Computed values

Within PBE, ordered Na0.5Li0.5Cl in P4/mmm (-4.5% (001) biaxial strain, out-of-plane dimension fixed) is found to have a mean distance to the closest neighbouring atom of 2.609 Å, a minimum distance from Li to its nearest neighbors of 2.609 Å and a longest Li bond length in the first coordination shell of 2.729 Å. Within LDA, a nanosheet of NiPS3 (biaxially strained in plane by +4.5%) (remark: doubtful) is found to have a mean distance to the closest neighbouring atom of 2.136 Å, an out-of-plane distance between the outermost atoms of 2.754 Å, a minimum distance from Ni to its nearest neighbors of 2.374 Å and a longest Ni bond length in the first coordination shell of 2.374 Å. Na6CSe in P-6m2 (with the lattice vectors of Na6CS) was studied in PBE, where its mean distance to the closest neighbouring atom equals 2.640 Å and its ⟨d⟩ from the Se site to its 11 NNs equals 3.129 Å. Within PBEsol, CsAu in Pm-3m (with the lattice vectors of RbAu) is found to have a mean distance to the closest neighbouring atom of 3.497 Å and a ⟨d⟩ from the Cs site to its 8 NNs of 3.497 Å. Within PBE, a nanosheet of ordered Sn0.5Ge0.5Bi2Se4 is found to have a mean distance to the closest neighbouring atom of 2.848 Å, an out-of-plane distance between the outermost atoms of 10.87 Å, a unit-cell edge length a of 4.152 Å, a unit-cell edge length b of 7.185 Å and a mean first-shell distance ⟨R⟩ for the Se site of 3.014 Å. HfAg3 in Pm-3m (with the lattice vectors of HfRh3) was studied in PBE, where its mean distance to the closest neighbouring atom equals 2.795 Å and its ⟨d⟩ from the Ag site to its 12 NNs equals 2.795 Å. Pd3Ag3Sn2 in Pmm2 (-2.4% (100) biaxial strain, out-of-plane dimension fixed) was studied in r²SCAN, where its mean distance to the closest neighbouring atom equals 2.783 Å, its minimum distance from Ag to its nearest neighbors equals 2.757 Å and its longest Ag bond length in the first coordination shell equals 2.937 Å. ordered Hg0.25Zn0.75Se0.5Te0.5 in Pmm2 (+1% (001) biaxial strain, out-of-plane dimension fixed) was studied in r²SCAN, where its mean distance to the closest neighbouring atom equals 2.572 Å, its minimum distance from Hg to its nearest neighbors equals 2.699 Å and its longest Hg bond length in the first coordination shell equals 2.813 Å. ordered In0.75Al0.25As in Cm (ε = +2% along [100], all other strain components zero) was studied in PBE, where its mean distance to the closest neighbouring atom equals 2.594 Å, its minimum distance from In to its nearest neighbors equals 2.654 Å and its longest In bond length in the first coordination shell equals 2.716 Å. SnPbSe2 in R-3m (-3.6% (10-10) biaxial strain, out-of-plane dimension fixed) was studied in PBEsol, where its mean distance to the closest neighbouring atom equals 2.906 Å, its minimum distance from Sn to its nearest neighbors equals 2.889 Å and its longest Sn bond length in the first coordination shell equals 2.945 Å. HfAuGe in I4/mmm (on the lattice of HfCuGe) was studied in PBEsol, where its mean distance to the closest neighbouring atom equals 2.556 Å and its ⟨d⟩ from the Au site to its 12 NNs equals 2.752 Å. ordered Sn0.25Si0.75 in P-4m2 (+2% (110) biaxial strain, out-of-plane dimension fixed) was studied in PBE, where its mean distance to the closest neighbouring atom equals 2.489 Å, its minimum distance from Sn to its nearest neighbors equals 2.614 Å and its longest Sn bond length in the first coordination shell equals 2.614 Å. Within LDA, a nanosheet of TiSnS2Se2 (biaxially strained in plane by +1%) is found to have a mean distance to the closest neighbouring atom of 2.486 Å, an out-of-plane distance between the outermost atoms of 3.133 Å, a minimum distance from Se to its nearest neighbors of 2.547 Å and a longest Se bond length in the first coordination shell of 2.718 Å. A nanosheet of SnLaSbTe4 was studied in PBE, where its mean distance to the closest neighbouring atom equals 3.121 Å, its out-of-plane distance between the outermost atoms equals 11.13 Å, its unit-cell edge length a equals 4.494 Å and its ⟨d⟩ from the La site to its 6 NNs equals 3.234 Å. NiRh2 in I4/mmm (with the lattice vectors of NiCu2) was studied in PBEsol, where its mean distance to the closest neighbouring atom equals 2.455 Å and its ⟨d⟩ from the Rh site to its 12 NNs equals 2.506 Å. Within r²SCAN, Ca6MgTl in R-3m (+3% (0001) biaxial strain, out-of-plane dimension fixed) is found to have a mean distance to the closest neighbouring atom of 3.511 Å, a minimum distance from Tl to its nearest neighbors of 3.391 Å and a longest Tl bond length in the first coordination shell of 3.626 Å. Within PBEsol, CeGeO4 in C2/c (on the lattice of CeHfO4) is found to have a mean distance to the closest neighbouring atom of 1.887 Å and a ⟨d⟩ from the Ge site to its 6 NNs of 2.118 Å. Within PBEsol, a nanosheet of BN (biaxially strained in plane by +1%) is found to have a mean distance to the closest neighbouring atom of 1.461 Å, an out-of-plane distance between the outermost atoms of 0.000 Å, a minimum distance from B to its nearest neighbors of 1.461 Å and a longest B bond length in the first coordination shell of 1.461 Å. SrSnO2 in P2_1/m (under +2.25% shear between [001] and [010]) was studied in PBEsol, where its mean distance to the closest neighbouring atom equals 2.148 Å, its minimum distance from Sn to its nearest neighbors equals 2.038 Å and its longest Sn bond length in the first coordination shell equals 2.273 Å. TiMoN in Imma (ε = +1% along [010], all other strain components zero) was studied in PBEsol, where its mean distance to the closest neighbouring atom equals 2.023 Å, its minimum distance from N to its nearest neighbors equals 1.989 Å and its longest N bond length in the first coordination shell equals 2.149 Å. Within PBE, PdAg3Au2Sn2 in Pm (+1% (010) biaxial strain, out-of-plane dimension fixed) is found to have a mean distance to the closest neighbouring atom of 2.937 Å, a minimum distance from Ag to its nearest neighbors of 2.930 Å and a longest Ag bond length in the first coordination shell of 3.109 Å. Hg6S5Se in P3m1 (with the lattice vectors of Cd6S5Se) was studied in r²SCAN, where its mean distance to the closest neighbouring atom equals 2.553 Å and its ⟨d⟩ from the Hg site to its 4 NNs equals 2.565 Å. ZrSn3Se5Te3 in P3m1 (with the lattice vectors of ZrPt3Se5Te3) was studied in rev-vdW-DF2, where its mean distance to the closest neighbouring atom equals 2.760 Å and its ⟨d⟩ from the Sn site to its 6 NNs equals 2.797 Å. Within LDA, TiMoCN in P3m1 (with the lattice vectors of ZrMoCN) is found to have a mean distance to the closest neighbouring atom of 2.192 Å and a ⟨d⟩ from the Ti site to its 6 NNs of 2.238 Å.